## Pm-3m FeCo (110)/Pnma BaH2 (100) stack
r²SCAN+rVV10 results
remark: this method failed a lab check: work of separation
ideal work of separation (W_sep): 1.82 J/m²

## Im-3m Fe (100)/P4_2/mnm ZnF2 (110) stack
r²SCAN+rVV10 results
remark: this method failed a lab check: work of separation
ideal work of separation (W_sep): 1.10 J/m²

## Pm-3m KMgF3 (110)/P6_3/mmc InGaO3 (11-20) stack
r²SCAN+rVV10 results
ideal work of separation (W_sep): 1.08 J/m²
smallest cross-interface atomic separation: 1.90 Å
interfacial dipole: 0.939 eV

## Fm-3m BaSe (100)/Fm-3m KBr (100) stack
r²SCAN+rVV10 results
ideal work of separation (W_sep): 0.556 J/m²
smallest cross-interface atomic separation: 3.28 Å
interfacial dipole: 0.166 eV

## TiAl (101) on polar orthorhombic hafnia-structured HfO2 (100)
r²SCAN+rVV10 results
remark: this method failed a lab check: a work of adhesion's change between two substrates
separation work: 2.09 J/m²
adhesion energy Wad (capped at twice the metal's surface energy): 2.09 J/m²
angle of contact: 88.8 degrees

## ScPSe4 bilayer
r²SCAN+rVV10 results
remark: this method failed a lab check: work of separation
work of adhesion (Wad): 0.249 J/m²

## Fm-3m Co2MnSi (110)/Pn-3m SiC2N4 (110) stack
r²SCAN+rVV10 results
remark: this method failed a lab check: work of separation
ideal work of separation (W_sep): 0.416 J/m²

## P6_3/mmc Sr (10-10)/P2_1/c Pt5Se4 (001) stack
r²SCAN+rVV10 results
ideal work of separation (W_sep): 2.40 J/m²
smallest cross-interface atomic separation: 2.86 Å
contact potential difference Φ(Sr) − Φ(Pt5Se4): -2.74 eV

## P6_3/mmc Ru (0001)/Cmme Pb2OClF (001) stack
r²SCAN+rVV10 results
remark: this method failed a lab check: work of separation
ideal work of separation (W_sep): 0.991 J/m²

## Fm-3m NbN (100)/Fm-3m TaC (100) stack
r²SCAN+rVV10 results
ideal work of separation (W_sep): 3.56 J/m²
smallest cross-interface atomic separation: 2.20 Å
contact potential difference Φ(NbN) − Φ(TaC): -0.361 eV

## Fm-3m SrCl2 (110)/Ama2 Sr2SnS4 (100) stack, lattice match 2
r²SCAN+rVV10 results
ideal work of separation (W_sep): 0.602 J/m²
smallest cross-interface atomic separation: 2.90 Å
interfacial dipole: -0.534 eV

## Fm-3m NaCl (110)/P2_1/c Pb2O3 (100) stack
r²SCAN+rVV10 results
ideal work of separation (W_sep): 0.766 J/m²
smallest cross-interface atomic separation: 2.32 Å
interfacial dipole: 0.0144 eV

## P63/mmc Hf(10-11) on Pnma PtSi(100), fit 3
r²SCAN+rVV10 results
ideal work of separation (W_sep): 4.14 J/m²
smallest cross-interface atomic separation: 2.48 Å
contact potential difference Φ(Hf) − Φ(PtSi): -1.12 eV

## P6_3/mmc PtSn (10-10)/Pnma NiSi (001) stack
r²SCAN+rVV10 results
ideal work of separation (W_sep): 2.13 J/m²
smallest cross-interface atomic separation: 2.39 Å
contact potential difference Φ(PtSn) − Φ(NiSi): -0.102 eV

## P4_2/mnm IrO2 (110)/I4_1md NbP (101) stack
r²SCAN+rVV10 results
ideal work of separation (W_sep): 3.09 J/m²
smallest cross-interface atomic separation: 1.64 Å
contact potential difference Φ(IrO2) − Φ(NbP): 1.51 eV

## Fm-3m SrCl2(111) on R-3m CsICl2(01-12), fit 2
r²SCAN+rVV10 results
ideal work of separation (W_sep): 0.198 J/m²
smallest cross-interface atomic separation: 3.06 Å
interfacial dipole: 0.339 eV

## Fm-3m CaSe (100)/I-42d CuAlTe2 (110) stack, lattice match 2
r²SCAN+rVV10 results
ideal work of separation (W_sep): 0.458 J/m²
smallest cross-interface atomic separation: 2.54 Å
interfacial dipole: -1.68 eV

## F-43m InAs (100)/Fd-3m ZnGa2O4 (100) stack, lattice match 2
r²SCAN+rVV10 results
ideal work of separation (W_sep): 2.10 J/m²
smallest cross-interface atomic separation: 2.21 Å
interfacial dipole: -0.556 eV

## I4_1/amd Mo2N (001)/Pm-3m BaSnO3 (100) stack
r²SCAN+rVV10 results
remark: this method failed a lab check: work of separation
ideal work of separation (W_sep): 3.24 J/m²

## P6_3/mmc Ru (10-11)/Pnma TiSi (210) stack, lattice match 2
r²SCAN+rVV10 results
ideal work of separation (W_sep): 4.90 J/m²
smallest cross-interface atomic separation: 2.27 Å
contact potential difference Φ(Ru) − Φ(TiSi): 0.498 eV

## Fm-3m ScS(100) on P63/mmc Ti2AlC(0001)
r²SCAN+rVV10 results
ideal work of separation (W_sep): 2.58 J/m²
smallest cross-interface atomic separation: 2.54 Å
contact potential difference Φ(ScS) − Φ(Ti2AlC): -2.03 eV

## Pm-3m LaAlO3 (100)/I-42d CaGeN2 (001) stack
r²SCAN+rVV10 results
ideal work of separation (W_sep): 2.57 J/m²
smallest cross-interface atomic separation: 1.88 Å
interfacial dipole: 0.353 eV

## Fm-3m TaN (100)/Fm-3m Xe (100) stack
r²SCAN+rVV10 results
remark: this method failed a lab check: work of separation
ideal work of separation (W_sep): 0.289 J/m²

## P6_3/mmc Ti2InN (0001)/I-4 ZnGa2S4 (100) stack
r²SCAN+rVV10 results
remark: this method failed a lab check: work of separation
ideal work of separation (W_sep): 2.71 J/m²

## I4/mmm Na2HgO2 (001)/P-6m2 GaSe (0001) stack
r²SCAN+rVV10 results
ideal work of separation (W_sep): 0.261 J/m²
smallest cross-interface atomic separation: 3.04 Å
interfacial dipole: -0.357 eV

## F-43m GaAs (110)/Pmc2_1 AlGaN2 (100) [wurtzite (11-20)] stack
r²SCAN+rVV10 results
ideal work of separation (W_sep): 1.16 J/m²
smallest cross-interface atomic separation: 1.93 Å
interfacial dipole: 0.0521 eV

## Pm-3m TaIr3 (100)/I-42d CuAlTe2 (001) stack
r²SCAN+rVV10 results
remark: this method failed a lab check: work of separation
ideal work of separation (W_sep): 2.86 J/m²

## Fm-3m Ca (100)/Pm-3n Nb3Au (100) stack
r²SCAN+rVV10 results
ideal work of separation (W_sep): 2.28 J/m²
smallest cross-interface atomic separation: 2.94 Å
contact potential difference Φ(Ca) − Φ(Nb3Au): -1.71 eV

## Im-3m Mo(111) on Fd-3m TiW(111) [bcc (111)], fit 2
r²SCAN+rVV10 results
ideal work of separation (W_sep): 7.40 J/m²
smallest cross-interface atomic separation: 2.70 Å
contact potential difference Φ(Mo) − Φ(TiW): -0.471 eV

## P6/mmm LaGa2(0001) on P63mc AlN(11-20)
r²SCAN+rVV10 results
remark: this method failed a lab check: work of separation
ideal work of separation (W_sep): 1.93 J/m²

## I4/mcm Ir3Si(001) on Fm-3m HfN(100)
r²SCAN+rVV10 results
ideal work of separation (W_sep): 4.33 J/m²
smallest cross-interface atomic separation: 2.68 Å
contact potential difference Φ(Ir3Si) − Φ(HfN): 3.25 eV

## Pnma SrNbO3 (100)/Immm Nb3B4 (001) stack
r²SCAN+rVV10 results
ideal work of separation (W_sep): 3.08 J/m²
smallest cross-interface atomic separation: 2.07 Å
contact potential difference Φ(SrNbO3) − Φ(Nb3B4): -1.76 eV